Computed values

MgO (space group Fm-3m) was studied in PBE, where its hole conductivity effective mass (directional harmonic mean) equals 0.853 m_0.